Computed values

| formula | space group | method | result |
|---|---|---|---|
| trigonal Zr2NbC3 | P-3m1 | phonons alone in r2SCAN, at 300 K | electron mean free path λ at 300 K (r2SCAN) 5.2 nm |
| LiVN2 | Pna21 | r2SCAN | E_f -1.0 eV per atom |